Computed values

Task: estimate the HSE06 hybrid DFT result for HfTi2Zn2Al2 (Cm) (Cm-ordered, unlike-pair fraction 50%) (remark: doubtful: it includes the strain energy of another functional's geometry).
Answer: formation energy per atom -0.31 eV atom⁻¹